harmonic transition-state theory on optB88-vdW//rev-vdW-DF2 gives the decomposition of adsorbed MoO((CH3)3CN) to adsorbed Mo((CH3)3CN) and adsorbed O on Mo(110) (remark: the same calculation in rev-vdW-DF2 missed its lab check on barriers; a bond is so stretched that an adsorbate may be little more than its pieces; a ligand is bound by another atom than usual; the saddle has no imaginary mode on a rigid slab; the barrier may be too low, as DFT didn't follow the whole path; an earlier saddle may be higher) a log10 of the reverse rate coefficient in s⁻¹ per surface site at 300 °C, for unit coverages of the reacting species of 7.7.
PBEsol + Landauer transport predicts that the Σ5 (210)[001] symmetric tilt grain boundary in CsCl-type RuAl (remark: the same calculation in r2SCAN missed its lab check on pure metals' clean boundaries) has a specific resistance of 1.70 fΩ m², a 1 − T̄ (T̄ = mean electron transmission probability) of 69.5 % and a ballistic Landauer conductance per unit area of 0.4080 ×10¹⁵ S/m².
HSE06//r2SCAN+rVV10 gives the removal of one surface atom as H2O(g) on reconstruction of the clean β-phase Ga2O3 (010) face, after HF adsorption (2.9 molecules nm⁻²) (1.37 nm² surface cell) (remark: not checked against measurements; a rebuilt layer, which a real surface needn't reach; an upper bound) an energy of removal at the most favourable site found, using surface ligands where any are needed of 2.11 eV.
r2SCAN on HSE06 geometries gives the H–N complex (H(i)–N(O)) in alpha-quartz SiO2 (P3_221, no. 154) (charge +1, spin 1/2, about C1 symmetry, nucleus: N with 1 H at 1.03 Å and 2 Si at 1.80 to 1.81 Å, part of the defect and with the most spin) (remark: in a test radical the isotropic part was over 25% off the all-electron value) an a_iso(¹⁴N) of 54.9 MHz and a dipolar hyperfine coupling T of ¹⁴N (A∥ = A_iso + 2T) of 41.0 MHz.
ωB97M-V//ωB97X-D3(BJ) predicts that gaseous ZrF(OH) (name: fluoro(hydroxo)zirconium) has a proportion of Zr 5s character in the extra electron's orbital in the optimised anion structure of 73 %, a proportion of Zr 4d character in the extra electron's orbital in the optimised anion structure of 20 %, a proportion of the additional electron's orbital in the relaxed negative ion not described by the free atoms' occupied shells of 7 % and a root-mean-square (RMS) radius of the orbital occupied by the extra electron in the geometry-optimized anion of 2.6 Å.
DFT (r2SCAN) predicts that polar orthorhombic (Pca21) HfO2 with Sc on 12.5% of the cation sites and compensating vacancies on 3.12% of the O sites ((111) film at 0% biaxial strain, one quasi-random Hf28Sc4O62 cell, single domain, axis 1 the long one and 3 along the polarization as counted from fluorite) (remark: not checked against measurements) has a piezoelectric stress coefficient e33 of -0.78 C m⁻², a piezoelectric stress coefficient e31 of -1.09 C m⁻², a piezoelectric stress coefficient e32 of -0.98 C m⁻², a piezoelectric stress coefficient e15 of -0.10 C m⁻² and a piezoelectric stress coefficient e24 of 0.59 C m⁻².
a collision-limit estimate on ωB97M(2)//PBE0-D3(BJ) predicts that the gas-phase reaction SbH2 → SbH + H (remark: not checked against measurements) has a log10(k∞,max/s⁻¹) at 200 °C of -13.2, a log10(k∞,max/s⁻¹) at 300 °C of -8.2 and a log10(k∞,max/s⁻¹) at 400 °C of -4.6.
HSE06-D3(BJ)//r2SCAN+rVV10 predicts that the reaction SnCl4(g) → SnCl3* + Cl* (dissociative adsorption; the two halves go to the two atoms of one dimer) at whichever two nearby dimer atoms give the lowest path (bare Si and bare Si) on clean Si(001)-2×1 (2.36 nm² cell) (remark: not checked against measurements) has an energy of the product relative to the separated reactants of -3.79 eV.
HISS gives the nitrogen-on-oxygen substitutional defect in InGaZnO4 (amorphous, 3 K/ps cooling) (O site, original bond lengths Ga–O 1.85 Å, Zn–O 1.97 and 2.14 Å, In–O 2.21 Å, E_F at the CBM, referenced to ½N2 and ½O2) (remark: a learned potential made the glass; not checked against measurements, and a related check on crystals missed; a single hole may be bound too weakly; one site in one model) a formation energy of the defect in the 0 charge state of 4.82 eV.
rev-vdW-DF2 predicts that CCN on Si-terminated NiSi2(111) has a net Bader charge of the adsorbate of -1.91 e, a ΔΦ upon adsorption (1 adsorbate per 1.15 nm²) of 0.14 eV and a highest harmonic wavenumber of the adsorbate of 1832 cm-1.
r2SCAN on HSE06 geometries predicts that the vacancy–C complex (V(O)–C(O)) in HfZrO4 (Pc, no. 7) (polar orthorhombic phase, Hf and Zr in alternate (001) planes, charge +3, spin 1/2, on the O site with 1 Hf and 2 Zr at a mean 2.11 Å and the O site with 2 Hf and 1 Zr at a mean 2.11 Å, about C1 symmetry, nucleus: O with 1 C at 1.40 Å, 1 Hf at 2.17 Å and 2 Zr at 2.21 to 2.28 Å, 1.4 Å from the atom with the most spin) has an eQV_zz/h at the ¹⁷O nucleus of -6.41 MHz and a net spin within the atom's Voronoi cell of 0.094 electrons.
scalar-relativistic PBE0 gives an isolated neutral V–Fe atom pair (lowest electronic state found, relative to the separated-atom limit) (remark: not checked against measurements) a pair potential V(r) at r = 0.5 Å of 1060.2 eV, a pair potential V(r) at r = 0.6 Å of 529.7 eV, a pair potential V(r) at r = 0.7 Å of 278.0 eV, a pair potential V(r) at r = 0.8 Å of 153.5 eV, a pair potential V(r) at r = 0.9 Å of 87.33 eV and a pair potential V(r) at r = 1 Å of 49.45 eV.